ZrCp(NMe2)3 adsorbed on a free monolayer of MoS2, 0.72 intact molecules per nm² by r²SCAN+rVV10 -> nearest nonbonded approach of adsorbate H to surface S 2.74 Å, largest change in Zr-C bond length on adsorption -0.052 Å, largest change in Zr-N bond length on adsorption 0.027 Å